Calculated properties

clean (110) facet of W, reaction EtI → C2H5* + I* (EtI = iodoethane), 1.13 nm² cell, gas at 10 Pa | transition-state theory on rev-vdW-DF2//r2SCAN+rVV10 (remark: this method missed its lab check on sticking probabilities; with estimated vibrations) | log10 of the net turnover frequency in s⁻¹ at 150 °C, neglecting competing reactions 4.3 | log10 of the net turnover frequency in s⁻¹ at 250 °C, neglecting competing reactions 4.3 | log10 of the net turnover frequency in s⁻¹ at 350 °C, neglecting competing reactions 4.2 | log10 of the net turnover frequency in s⁻¹ at 450 °C, neglecting competing reactions 4.2
amorphous SiO2 with 4.1 OH/nm², reaction imidazole → N2C3H3* + H* (by N-H scission, opening one of the surface's Si-O bonds), 1.45 nm² cell, gas at 10 Pa | transition-state theory on HSE06-D3(BJ)//r2SCAN+rVV10 (remark: r2SCAN+rVV10 missed its lab check on sticking probabilities; one patch of a glass that a learned potential made; the product can fall back, so it assumes a further step that takes 1 s; the slab has a lower form; with estimated vibrations) | log10 of the net turnover frequency in s⁻¹ at 150 °C, neglecting competing reactions -17.1 | log10 of the net turnover frequency in s⁻¹ at 250 °C, neglecting competing reactions -13.5 | log10 of the net turnover frequency in s⁻¹ at 350 °C, neglecting competing reactions -13.5 | log10 of the net turnover frequency in s⁻¹ at 450 °C, neglecting competing reactions -13.6
amorphous HfO2 with 6.7 OH/nm², reaction [C4H9O3P]H* + MoCl5 → [C4H9O3P]MoCl4* + HCl at a full inhibitor layer of butylphosphonic acid (bound by BuPO3H2 + OH* → PC4H10O3* + H2O; 3.3 per nm²), less one molecule per cell,, 1.19 nm² cell, gas at 10 Pa | transition-state theory on rev-vdW-DF2//r2SCAN+rVV10 (remark: not checked against measurements; from a constrained structure, not a true saddle; one patch of a glass that a learned potential made; the true top may be higher; with estimated vibrations) | log10 of the net turnover frequency in s⁻¹ at 250 °C, neglecting competing reactions -7.3 | log10 of the net turnover frequency in s⁻¹ at 400 °C, neglecting competing reactions -6.1 | log10 of the net turnover frequency in s⁻¹ at 550 °C, neglecting competing reactions -5.4
amorphous Si3N4 with 4.3 NH2 and 4.3 NH per nm², reaction Mo(PhEt)2 → Mo(PhEt)* + PhEt (Mo(PhEt)2 = bis(ethylbenzene)molybdenum) at a full inhibitor layer of butanal (bound by butanal → C4H8O*; 0.9 per nm²), 1.16 nm² cell, gas at 10 Pa | transition-state theory on rev-vdW-DF2//r2SCAN+rVV10 (remark: not checked against measurements; crowded by its periodic images; from a constrained structure, not a true saddle; its edge-sharing tetrahedra may be unusually reactive; one patch of a glass that a learned potential made; the separated products may be too high; the slab has a lower form; with estimated vibrations) | log10 of the net turnover frequency in s⁻¹ at 150 °C, neglecting competing reactions -13.8 | log10 of the net turnover frequency in s⁻¹ at 250 °C, neglecting competing reactions -10.6 | log10 of the net turnover frequency in s⁻¹ at 350 °C, neglecting competing reactions -8.9
amorphous Al2O3 with 7.2 OH/nm², reaction O-[C4H12NSi]* + MoO2Br2 → O-MoOBr2(O[C4H12NSi])* at a full inhibitor layer of bis(dimethylamino)dimethylsilane (bound by SiMe2(NMe2)2 + H* → SiC4H12N* + C2H7N; 1.8 per nm²), less one molecule per cell,, 1.11 nm² cell, gas at 10 Pa | transition-state theory on rev-vdW-DF2//r2SCAN+rVV10 (remark: not checked against measurements; an unconfirmed saddle; one patch of a glass that a learned potential made; other bonds change too; the product can fall back, so it assumes a further step that takes 1 s; the slab has a lower form; with estimated vibrations) | log10 of the net turnover frequency in s⁻¹ at 250 °C, neglecting competing reactions -6.4 | log10 of the net turnover frequency in s⁻¹ at 400 °C, neglecting competing reactions -8.1 | log10 of the net turnover frequency in s⁻¹ at 550 °C, neglecting competing reactions -9.2
clean (0001) facet of Ru, reaction CoCp2 → C10H9Co* + H* (by C-H scission; CoCp2 = bis(cyclopentadienyl)cobalt), 1.01 nm² cell, gas at 10 Pa | transition-state theory on r2SCAN+rVV10 (remark: this method missed its lab check on sticking probabilities; assumes that the H is carried off) | log10 of the net turnover frequency in s⁻¹ at 150 °C, neglecting competing reactions 4.3 | log10 of the net turnover frequency in s⁻¹ at 250 °C, neglecting competing reactions 4.2 | log10 of the net turnover frequency in s⁻¹ at 350 °C, neglecting competing reactions 4.2 | log10 of the net turnover frequency in s⁻¹ at 450 °C, neglecting competing reactions 4.2